Calculated properties

## wurtzite ZnO with 8.33% Ca on the cation sublattice, (0001) layer under equibiaxial strain of 0%, one Zn44Ca4O48 special quasi-random cell, domain-wall-free polarity inversion through the h-BN-like layered structure
DFT (r2SCAN) results
remark: not checked against measurements
ferroelectric switching barrier: 217.6 meV per formula unit
energy of the switched state referenced to the as-built state, dopants staying on the same sites: 0.0 meV per formula unit
c-axis spontaneous polarization, half the polarization change on switching: 80.3 μC/cm2

## wurtzite AlN co-doped with Ca (8.33% of cation sites) and Zr (8.33% of cation sites), (0001) layer under equibiaxial strain of +3%, one Al40Ca4Zr4N48 special quasi-random cell, domain-wall-free polarity inversion through the h-BN-like layered structure
HSE06 on r²SCAN+rVV10 geometries results
remark: not checked against measurements
ferroelectric switching barrier: 179.5 meV per formula unit

## polar orthorhombic HfO2 (space group 29) with cation-site Y at 12.5% and compensating O vacancies on 3.12% of the O sublattice, (001) thin film, in-plane biaxial strain 0%, one Hf28Y4O62 quasirandom supercell, homogeneous ferroelectric switching along the Pbcm path in which O²⁻ penetrates the cation planes
DFT (LDA) results
remark: not checked against measurements
ferroelectric switching barrier: 179.7 meV per formula unit
energy of the switched state referenced to the as-built state, dopants staying on the same sites: 20.5 meV per formula unit
c-axis spontaneous polarization, half the polarization change on switching: 70.7 μC/cm2

## wurtzite GaN co-doped with Ca (8.33% of cation sites) and Nb (4.17% of cation sites), σ = 0, Ga42Ca4Nb2N48 SQS (one configuration), lowest path found for P reversal of 48 f.u., no constraint on the path
DFT (LDA) results
remark: not checked against measurements
ferroelectric switching barrier: 97.4 meV per formula unit

## wurtzite GaN with In on 16.7% of the cation sites, (0001) film at -1% biaxial strain, one quasi-random Ga40In8N48 cell, uniform polarization reversal through the layered hexagonal structure
DFT (LDA) results
remark: not checked against measurements
ferroelectric switching barrier: 603.9 meV per formula unit
energy of the switched state referenced to the as-built state, dopants staying on the same sites: 0.2 meV per formula unit
c-axis spontaneous polarization, half the polarization change on switching: 135.5 μC/cm2

## polar orthorhombic Hf0.5Zr0.5O2 (space group 29) with cation-site Ba at 3.12% and compensating O vacancies on 1.56% of the O sublattice, (111) thin film, in-plane biaxial strain +2%, one Zr16Hf15BaO63 quasirandom supercell, homogeneous ferroelectric switching along the Pbcm path in which O²⁻ penetrates the cation planes
DFT (PBEsol) results
remark: not checked against measurements
ferroelectric switching barrier: 154.4 meV per formula unit
energy of the switched state referenced to the as-built state, dopants staying on the same sites: 2.3 meV per formula unit
c-axis spontaneous polarization, half the polarization change on switching: 67.9 μC/cm2

## wurtzite GaN co-doped with Zn (8.33% of cation sites) and Hf (8.33% of cation sites), (0001) film under -2% biaxial strain, one quasirandom Ga40Zn4Hf4N48 supercell, lowest of the unconstrained polarization-reversal paths found, 48 f.u. reversed
r²SCAN+rVV10 results
remark: not checked against measurements
ferroelectric switching barrier: 116.2 meV per formula unit

## polar orthorhombic HfO2 (space group 29) with cation-site Tb at 12.5% and compensating O vacancies on 3.12% of the O sublattice, no applied stress, one quasirandom Hf28Tb4O62 supercell, single-domain homogeneous reversal, Pbcm-mediated, O crossing from one side of the cation planes to the other
DFT (LDA) results
remark: not checked against measurements
ferroelectric switching barrier: 175.7 meV per formula unit
energy of the switched state referenced to the as-built state, dopants staying on the same sites: 23.0 meV per formula unit
c-axis spontaneous polarization, half the polarization change on switching: 70.4 μC/cm2

## polar orthorhombic (Pca21) Hf0.25Zr0.75O2 with Si on 3.12% of the cation sites, stress-free, one quasi-random Zr24Hf7SiO64 cell, uniform polarization reversal through the tetragonal structure
DFT (LDA) results
remark: not checked against measurements
ferroelectric switching barrier: 21.4 meV per formula unit
energy of the switched state referenced to the as-built state, dopants staying on the same sites: 0.1 meV per formula unit
c-axis spontaneous polarization, half the polarization change on switching: 51.4 μC/cm2

## polar orthorhombic HfO2 (space group 29) with cation-site Sc at 6.25% and compensating O vacancies on 1.56% of the O sublattice, (001) thin film, in-plane biaxial strain +3%, one Hf30Sc2O63 quasirandom supercell, homogeneous ferroelectric switching along the Pbcm path in which O²⁻ penetrates the cation planes
DFT (PBEsol) results
remark: not checked against measurements
ferroelectric switching barrier: 169.7 meV per formula unit
energy of the switched state referenced to the as-built state, dopants staying on the same sites: 2.4 meV per formula unit
c-axis spontaneous polarization, half the polarization change on switching: 71.9 μC/cm2

## wurtzite AlN co-doped with Be (25% of cation sites) and Ti (25% of cation sites), fully relaxed, one Al24Be12Ti12N48 SQS, uniform switching through the layered hexagonal (P6_3/mmc) structure
DFT (LDA) results
remark: not checked against measurements
ferroelectric switching barrier: 69.9 meV per formula unit
energy of the switched state referenced to the as-built state, dopants staying on the same sites: 8.9 meV per formula unit
c-axis spontaneous polarization, half the polarization change on switching: 115.5 μC/cm2

## wurtzite GaN co-doped with Zn (8.33% of cation sites) and Ti (8.33% of cation sites), (0001) layer under equibiaxial strain of 0%, one Ga40Zn4Ti4N48 special quasi-random cell, domain-wall-free polarity inversion through the h-BN-like layered structure
r²SCAN+rVV10 results
remark: not checked against measurements
ferroelectric switching barrier: 466.5 meV per formula unit
energy of the switched state referenced to the as-built state, dopants staying on the same sites: 1.7 meV per formula unit
c-axis spontaneous polarization, half the polarization change on switching: 131.8 μC/cm2

## polar orthorhombic (Pca21) Hf0.5Zr0.5O2 with Mg on 6.25% of the cation sites and compensating vacancies on 3.12% of the O sites, (111) film at 0% biaxial strain, one quasi-random Hf15Zr15Mg2O62 cell, lowest unconstrained path found for polarization reversal in 32 formula units
HSE06 on r²SCAN+rVV10 geometries results
remark: not checked against measurements
ferroelectric switching barrier: 24.1 meV per formula unit

## wurtzite GaN with Zn on 6.25% of the cation sites and W on 2.08% of the cation sites, stress-free, one quasi-random Ga44Zn3WN48 cell, uniform polarization reversal through the layered hexagonal structure
r²SCAN+rVV10 results
remark: not checked against measurements
ferroelectric switching barrier: 429.9 meV per formula unit
energy of the switched state referenced to the as-built state, dopants staying on the same sites: -3.4 meV per formula unit
c-axis spontaneous polarization, half the polarization change on switching: 133.1 μC/cm2

## cation-deficient wurtzite AlN with 2.08% of cation sites vacant to compensate Si on 6.25% of cation sites, (0001) layer under equibiaxial strain of 0%, one Al44Si3N48 special quasi-random cell, domain-wall-free polarity inversion through the h-BN-like layered structure
HSE06 on r²SCAN+rVV10 geometries results
remark: not checked against measurements
ferroelectric switching barrier: 404.3 meV per formula unit

## polar orthorhombic (Pca21) HfO2 with Sr on 3.12% of the cation sites and Mo on 3.12% of the cation sites, stress-free, one quasi-random Hf30SrMoO64 cell, uniform polarization reversal through the tetragonal structure
DFT (PBEsol) results
remark: not checked against measurements
ferroelectric switching barrier: 54.9 meV per formula unit
energy of the switched state referenced to the as-built state, dopants staying on the same sites: -6.7 meV per formula unit
c-axis spontaneous polarization, half the polarization change on switching: 53.1 μC/cm2

## wurtzite AlN co-doped with Ca (16.7% of cation sites) and Si (16.7% of cation sites), (0001) film under 0% biaxial strain, one quasirandom Al32Ca8Si8N48 supercell, lowest of the unconstrained polarization-reversal paths found, 48 f.u. reversed
HSE06 on r²SCAN+rVV10 geometries results
remark: not checked against measurements
ferroelectric switching barrier: 64.4 meV per formula unit

## polar orthorhombic ZrO2 (space group 29) with cation-site La at 6.25% and compensating O vacancies on 1.56% of the O sublattice, (111) film under +1% biaxial strain, one quasirandom Zr30La2O63 supercell, lowest of the unconstrained polarization-reversal paths found, 32 f.u. reversed
HSE06 on r²SCAN+rVV10 geometries results
remark: not checked against measurements
ferroelectric switching barrier: 35.4 meV per formula unit

## polar orthorhombic Hf0.75Zr0.25O2 (space group 29) with cation-site La at 6.25% and compensating O vacancies on 1.56% of the O sublattice, σ = 0, Hf23Zr7La2O63 SQS (one configuration), homogeneous P reversal through P4_2/nmc
DFT (LDA) results
remark: not checked against measurements; the tetragonal structure is distorted
ferroelectric switching barrier: 52.1 meV per formula unit
energy of the switched state referenced to the as-built state, dopants staying on the same sites: 41.6 meV per formula unit
c-axis spontaneous polarization, half the polarization change on switching: 49.7 μC/cm2

## wurtzite AlN co-doped with Ca (16.7% of cation sites) and Ti (16.7% of cation sites), (0001) layer under equibiaxial strain of -1%, one Al32Ca8Ti8N48 special quasi-random cell, domain-wall-free polarity inversion through the h-BN-like layered structure
DFT (r2SCAN) results
remark: not checked against measurements
ferroelectric switching barrier: 412.0 meV per formula unit
energy of the switched state referenced to the as-built state, dopants staying on the same sites: -4.6 meV per formula unit
c-axis spontaneous polarization, half the polarization change on switching: 123.8 μC/cm2

## polar orthorhombic ZrO2 (space group 29) with cation-site Ba at 6.25% and compensating O vacancies on 3.12% of the O sublattice, (001) thin film, in-plane biaxial strain +2%, one Zr30Ba2O62 quasirandom supercell, homogeneous ferroelectric switching along the Pbcm path in which O²⁻ penetrates the cation planes
DFT (PBEsol) results
remark: not checked against measurements
ferroelectric switching barrier: 122.5 meV per formula unit
energy of the switched state referenced to the as-built state, dopants staying on the same sites: 0.1 meV per formula unit
c-axis spontaneous polarization, half the polarization change on switching: 64.9 μC/cm2

## polar orthorhombic (Pca21) Hf0.5Zr0.5O2 with Al on 6.25% of the cation sites and Cl on 3.12% of the anion sites, σ = 0, Hf15Zr15Al2O62Cl2 SQS (one configuration), lowest path found for P reversal of 32 f.u., no constraint on the path
HSE06 on r²SCAN+rVV10 geometries results
remark: not checked against measurements
ferroelectric switching barrier: 27.0 meV per formula unit

## polar orthorhombic (Pca21) ZrO2 with Nd on 6.25% of the cation sites and compensating vacancies on 1.56% of the O sites, (001) film at 0% biaxial strain, one quasi-random Zr30Nd2O63 cell, uniform polarization reversal with oxygen crossing the cation planes, through Pbcm
DFT (LDA) results
remark: not checked against measurements
ferroelectric switching barrier: 128.5 meV per formula unit
energy of the switched state referenced to the as-built state, dopants staying on the same sites: 3.4 meV per formula unit
c-axis spontaneous polarization, half the polarization change on switching: 66.1 μC/cm2

## wurtzite AlN co-doped with B (12.5% of cation sites) and Gd (12.5% of cation sites), fully relaxed, one Al36B6Gd6N48 SQS, uniform switching through the layered hexagonal (P6_3/mmc) structure
DFT (PBEsol) results
remark: not checked against measurements
ferroelectric switching barrier: 253.0 meV per formula unit
energy of the switched state referenced to the as-built state, dopants staying on the same sites: -17.4 meV per formula unit

## polar orthorhombic HfO2 (space group 29) with cation-site Sc at 12.5% and compensating O vacancies on 3.12% of the O sublattice, (001) film under 0% biaxial strain, one quasirandom Hf28Sc4O62 supercell, lowest of the unconstrained polarization-reversal paths found, 32 f.u. reversed
r²SCAN+rVV10 results
remark: not checked against measurements; the path passes a structure below both polar states
ferroelectric switching barrier: 26.7 meV per formula unit

## polar orthorhombic (Pca21) ZrO2 with Ti on 12.5% of the cation sites, (001) film under -2% biaxial strain, one quasirandom Zr28Ti4O64 supercell, lowest of the unconstrained polarization-reversal paths found, 32 f.u. reversed
HSE06 on r²SCAN+rVV10 geometries results
remark: not checked against measurements; the path passes a structure below both polar states
ferroelectric switching barrier: 24.7 meV per formula unit

## wurtzite AlN with 33.3% Y on the cation sublattice, (0001) layer under equibiaxial strain of +2%, one Al32Y16N48 special quasi-random cell, domain-wall-free polarity inversion through the h-BN-like layered structure
HSE06 on r²SCAN+rVV10 geometries results
remark: not checked against measurements
ferroelectric switching barrier: 228.8 meV per formula unit

## Y- and Nb-codoped o-HfO2 (Pca2₁), Y at 6.25% and Nb at 6.25% of the cation sublattice, (001) thin film, in-plane biaxial strain -2%, one Hf28Y2Nb2O64 quasirandom supercell, homogeneous ferroelectric switching along the Pbcm path in which O²⁻ penetrates the cation planes
DFT (r2SCAN) results
remark: not checked against measurements
ferroelectric switching barrier: 149.4 meV per formula unit
energy of the switched state referenced to the as-built state, dopants staying on the same sites: 0.9 meV per formula unit
c-axis spontaneous polarization, half the polarization change on switching: 67.4 μC/cm2

## wurtzite AlN co-doped with Ga (4.17% of cation sites) and Lu (4.17% of cation sites), σ = 0, Al44Ga2Lu2N48 SQS (one configuration), lowest path found for P reversal of 48 f.u., no constraint on the path
r²SCAN+rVV10 results
remark: not checked against measurements
ferroelectric switching barrier: 88.4 meV per formula unit

## wurtzite GaN co-doped with Ca (8.33% of cation sites) and Hf (8.33% of cation sites), (0001) film under +2% biaxial strain, one quasirandom Ga40Ca4Hf4N48 supercell, lowest of the unconstrained polarization-reversal paths found, 48 f.u. reversed
DFT (PBEsol) results
remark: not checked against measurements
ferroelectric switching barrier: 77.3 meV per formula unit

## polar orthorhombic (Pca21) Hf0.5Zr0.5O2 with Y on 3.12% of the cation sites and H on 1.56% of the anion sites, stress-free, one quasi-random Zr16Hf15YO63H cell, uniform polarization reversal through the tetragonal structure
DFT (r2SCAN) results
remark: not checked against measurements
ferroelectric switching barrier: 57.0 meV per formula unit
energy of the switched state referenced to the as-built state, dopants staying on the same sites: 7.7 meV per formula unit
c-axis spontaneous polarization, half the polarization change on switching: 49.9 μC/cm2

## La- and Mo-codoped o-ZrO2 (Pca2₁), La at 6.25% and Mo at 3.12% of the cation sublattice, σ = 0, Zr29La2MoO64 SQS (one configuration), homogeneous P reversal through P4_2/nmc
r²SCAN+rVV10 results
remark: not checked against measurements
ferroelectric switching barrier: 21.0 meV per formula unit
energy of the switched state referenced to the as-built state, dopants staying on the same sites: -11.1 meV per formula unit
c-axis spontaneous polarization, half the polarization change on switching: 50.2 μC/cm2